Calculated properties

reaction ZrCp2Cl2* + Al(CH3)2* → ZrCp2Cl* + Al(CH3)2Cl* on Al-terminated D023-ZrAl3(110) by optB88-vdW//rev-vdW-DF2 (remark: this method puts whole depositions too far uphill) => reaction energy (each species adsorbed separately) -0.55 eV
α-cristobalite SiO2(101) surface with 4.9 single silanol groups/nm², reaction Ge-O-H* + SiMe3(NMe2) → Ge-O-SiMe3* + HNMe2 (next cycle's ligand exchange; following O-H* + GeCl4 → O-GeCl3* + HCl and then O-GeCl3* + H2O → O-GeCl2(OH)* + HCl and then O-GeCl2(OH)* + H2O → O-GeCl(OH)2* + HCl and then O-GeCl(OH)2* + H2O → O-Ge(OH)3* + HCl; the grafted Ge is bonded to one O of the surface), 1.63 nm² supercell by r2SCAN+rVV10 => H-N distance at the transition state (a bond that the reaction forms) 1.03 Å, Si-O distance at the transition state (a bond that the reaction forms) 2.19 Å, O-H distance at the transition state (a bond that the reaction breaks) 1.85 Å, Si-N distance at the transition state (a bond that the reaction breaks) 1.93 Å
intermediate in the aqueous cleavage of the Ga-N bond of Ga(OH)F(H2O)-NHGa(OH)2(H2O) (a cluster model of GaN) by H2O2 (keeping its O-O bond), 3 further explicit waters, etchant at 1 mol/L, a path on which the metal first binds the new group; at this point: with the bond whole and a new group other than water on the metal by B3LYP-D4/C-PCM => Ga-N distance (bond to the leaving group) 1.955 Å
Ru diffusion along the coincidence interface of Cu(111) with Ru(0001), 13:12 coincidence cell, rotation angle 16.1°, Ru strained by -2.7% and -2.7% by RPBE (remark: the same calculation in r2SCAN missed its lab check; an idealized interface) => activation energy including any defect formation (along [-101]) 1.62 eV, activation energy including any defect formation (along [1-21]) 1.62 eV, activation energy in the easiest direction minus the bulk's -0.58 eV, activation energy in the easiest direction minus the bulk's, plus the segregation energy -0.98 eV
rutile TiO2 (P42/mnm), Ir on Ti's site, net spin 1 μB at charge 0 and 0 μB at charge -1 by DD-r2SCAN (remark: depends on the cell's size; such values missed their lab check) => vertical emission energy if radiative (electron capture at charge 0) 0.90 eV, vertical photoionization energy (electron release from charge -1) 2.17 eV
aqueous cleavage of the Ge-O bond of Ge(GeH3)3-OH (a cluster model of germanium) by acid hydrolysis with H3O⁺, 1 M etchant, 3 more waters treated explicitly, associative channel by LC-ωPBE-D3(BJ)/SMD//B3LYP-D4 (remark: this method missed its lab check) => Gibbs energy of the reactant complex relative to the separated reactants (25 °C) 15.7 kJ/mol, Gibbs energy of the first transition state relative to the separated reactants (Ge-O forms and H transfer, 25 °C) 28.9 kJ/mol, Gibbs energy of the intermediate relative to the separated reactants (adduct, 25 °C) 15.4 kJ/mol, Gibbs energy of the product complex relative to the separated reactants (25 °C) 13.6 kJ/mol
wurtzite AlN, Na replacing Al, charge -1, spin 1/2, about Cs symmetry, nucleus: Na with 4 N at 2.17 to 2.22 Å, part of the defect, 2.22 Å from the atom with the most spin by r2SCAN on HSE06 geometries => quadrupole coupling eQVzz/h of ²³Na 5.76 MHz, net spin on the atom (in its Voronoi cell) 0.026 electrons
a single Al adatom on monolayer WSe2 by transition-state theory on PBEsol with r2SCAN+rVV10's prefactor (remark: the same calculation in r2SCAN+rVV10 missed its lab check on barriers; the program warned about an electronic state) => rate per path of hopping in the easiest direction (25 °C) 4.2e+08 s⁻¹, rate per path of hopping in the easiest direction (100 °C) 2.6e+09 s⁻¹, rate per path of hopping in the easiest direction (250 °C) 2.1e+10 s⁻¹, rate per path of hopping in the easiest direction (400 °C) 6.8e+10 s⁻¹